First-principles data

We ran v2-sregTM on a sheet of CuI [P-3m1] (3 layers) and found that its conduction-band effective mass is 0.29 m_0. We ran LDA+SOC on the (010) AuAl surface [Pnma, #62] (3.5 Å thick film) and found that its specific surface energy is 1.42 J m⁻². We ran GGA-PBEsol on a thin (001)-oriented layer of CaO$_{2}$ (~14 Å thick) and found that its cell parameter a is 3.981 angstrom, its cell length b is 4.145 angstrom, its mean nearest-neighbour (NN) spacing is 1.772 angstrom and its thickness between the outermost atoms is 11.38 angstrom. When the (10-11) surface of MoPd4 [R-3m] (7.1 Å film) is calculated with HSE (remark: doubtful: it includes the strain energy of another functional's geometry), the specific surface energy is 1.83 J m⁻². When Cu8TiPt2 [Cm] is calculated with PET-OMat-S (machine-learned potential), the arithmetic mean of the Voigt and Reuss shear moduli is 50.87 GPa, the E$_{Hill}$ is 137.8 GPa, the maximum phonon frequency at Γ (simulation cell) is 263.1 cm^-1, the energy of mixing ΔE$_{mix}$ (reference states: Cu$_{8}$Ti$_{3}$ and Cu$_{8}$Pt$_{3}$, both in space group C2/m) is -42.37 meV atom⁻¹, the Poisson's ratio (Hill) is 0.355 and the aggregate compressional wave velocity V$_{P}$ is 4.536 km/s. When the W$_{Zr}$ defect in ZrS [I4$_{1}$md, #109] (1 out of 18) is calculated with rev-vdW-DF2 (remark: doubtful: it includes the strain energy of another functional's geometry), the ΔE$_{sub}$ is 4.12 eV. When BaPdSn3 [I4mm] is calculated with r²SCAN, the heat of formation is -0.68 eV atom⁻¹. When Ta$_{4}$VMo [I4/mmm, #139] is calculated with optB88-vdW, the average DOS within approximately ±0.4 eV of the Fermi level is 1.265 states/eV per atom. We ran GGA-PBEsol on Hf8Al [I4/mmm] (remark: without LO-TO splitting) and found that its highest phonon wavenumber at q = 0 (without LO–TO splitting) is 258 cm^-1. We ran PBEsol+DMFT on CoC [Fm-3m] and found that its calculated bandgap energy is 0.00 eV. We ran r²SCAN+SOC on the neutral V$_{Sb}$ defect (site 3 of 4) in Al$_{7}$As$_{3}$Sb$_{4}$ [R3m, #160] (pure-element reservoirs, 42-atom supercell) (remark: doubtful: it includes the strain energy of another functional's geometry) and found that its formation enthalpy is 3.51 eV. We ran HSE on the neutral C$_{i}$ defect in La$_{2}$ScPt$_{4}$Ga$_{3}$ [P$\bar{4}$m2, #115] (pure-element reservoirs, 30-atom supercell) (remark: doubtful: it includes the strain energy of another functional's geometry) and found that its formation enthalpy is 1.26 eV. We ran GGA-PBEsol on BaSr$_{2}$Bi$_{2}$ [P$\bar{3}$m1, #164] and found that its V/N is 41.1 Å^3/atom. We ran vdW-DF-C09 on CsRb$_{2}$IrO$_{4}$ [I$\bar{4}$m2, #119] and found that its calculated maximum gap around the Fermi energy is 0.744 eV and its calculated energy gap between occupied and unoccupied states is 0.000 eV. When Ru$_{2}$IrCo$_{2}$ [Cm, #8] is calculated with GGA-PBEsol, the average DOS within approximately ±0.4 eV of the Fermi level is 1.320 states/eV per atom, the degree of spin polarisation around E$_{F}$ is -7.09 % and the largest on-site spin moment is 1.217 Bohr magnetons. We ran r²SCAN on SrNiGe3 [I4mm] and found that its cell parameter a is 4.367 angstrom and its lattice parameter c is 9.961 angstrom. We ran TM on ScAuGa [Pnma] (remark: doubtful: it includes the strain energy of another functional's geometry) and found that its heat of formation is -0.73 eV atom⁻¹. When a neutral Pd vacancy (next to 1 Se and 5 Te) in Pd2Te3Se [P21] (24-atom cell, from the pure elements) is calculated with HSE (remark: doubtful: it includes the strain energy of another functional's geometry), the formation enthalpy is 1.02 eV. We ran sX-LDA on In6Ga12As3Bi2Sb13 [P31m] (middle pair) and found that its calculated energy gap between occupied and unoccupied states is 0.000 eV. When Bi substituting for W in WCrO4 [Cmmm] (1 in 4) is calculated with GGA-PBEsol (remark: not the ground state), the ΔE$_{sub}$ is 3.36 eV. We ran rev-vdW-DF2 on Ti$_{3}$Se$_{3}$S$_{2}$Te [Cm, #8] and found that its heat of formation is -1.19 eV atom⁻¹. We ran HSE on the Al$_{In}$ defect (next to 6 Au and 4 Cu) in Au$_{3}$CuIn$_{2}$ [P4mm, #99] (1 out of 8) and found that its average DOS within approximately ±0.4 eV of the Fermi level is 0.279 states/eV per atom. We ran r²SCAN+D3(BJ)-ATM on the (100) Sr$_{2}$Cu$_{2}$ZnO$_{2}$S$_{2}$ surface [I4/mmm, #139] (4.0 Å thick film) and found that its specific surface energy is 1.00 J m⁻². We ran r²SCAN on SrCaAuAl [Amm2, #38] and found that its cell parameter a is 4.537 angstrom, its cell length b is 4.445 angstrom, its lattice parameter c is 11.62 angstrom, its ρ is 4.985 g cm⁻³, its mean nearest-neighbour (NN) spacing is 2.903 angstrom and its separation of the closest pair of atoms is 2.598 angstrom.